First-principles data

1. Hf2Mn3Ni in P63/mmc, double counting: fixed, bands: r2scan, kelvin: 600, wavelength: 5000: r²SCAN+DMFT at 600 K with a fixed double counting, paramagnetic, from the conductivity under 0.5 eV ħω_p (DMFT, σ(ω) integrated from 0 to 0.5 eV) 4.27 eV
2. titanium nitride, double counting: following, bands: r2scan, kelvin: 600, wavelength: 5000: r²SCAN+DMFT at 600 K with no U on the anions, paramagnetic, from the conductivity under 0.5 eV ħω_p (DMFT, σ(ω) integrated from 0 to 0.5 eV) 7.24 eV
3. manganese cobalt boride MnCoB3 in Cmcm, orthorhombic: r²SCAN+DMFT at 600 K with a fixed double counting, paramagnetic, from the conductivity under 0.5 eV ħω_p (DMFT, σ(ω) integrated from 0 to 0.5 eV) 3.80 eV
4. Co3Ni in Pm-3m, double counting: fixed, bands: r2scan, kelvin: 600, wavelength: 5000: r²SCAN+DMFT at 600 K with a fixed double counting, paramagnetic, from the conductivity under 0.5 eV ħω_p (DMFT, σ(ω) integrated from 0 to 0.5 eV) 6.58 eV
5. terbium cobalt boride TbCoB in P4/nmm, tetragonal: r²SCAN+DMFT at 600 K with a fixed double counting, paramagnetic, from the conductivity under 0.5 eV ħω_p (DMFT, σ(ω) integrated from 0 to 0.5 eV) 3.95 eV
6. intermetallic Mn5FeCo4 in P4/mmm, tetragonal: r²SCAN+DMFT at 600 K with a fixed double counting, paramagnetic, from the conductivity under 0.5 eV ħω_p (DMFT, σ(ω) integrated from 0 to 0.5 eV) 4.52 eV
7. titanium oxide Ti3O in P-31c, trigonal: r²SCAN+DMFT at 600 K with no U on the anions, paramagnetic, from the conductivity under 0.5 eV ħω_p (DMFT, σ(ω) integrated from 0 to 0.5 eV) 2.62 eV
8. rhombohedral Al8Mn5: r²SCAN+DMFT at 600 K with a fixed double counting, paramagnetic, from the conductivity under 0.5 eV ħω_p (DMFT, σ(ω) integrated from 0 to 0.5 eV) 3.09 eV